DFT results

compound  space group  system  theory  heat of solution of Cr on Ti's site [eV]  heat of solution of Cr on Ti's site at saturation [eV]  change of volume by one atom of Cr on Ti's site [Å³]
Ti8C2N3  C2/m, #12  single chromium impurity atom  DFT (PBEsol)  1.26  1.26  -4.1